InGaAlP3 (No. 156), +1.5% (0001) biaxial strain
functional: r²SCAN
strain normal to the (0001) plane: -0.726 %

ScIn2AlN4 (No. 166), +2.4% (0001) biaxial strain
functional: PBEsol
strain normal to the (0001) plane: -1.147 %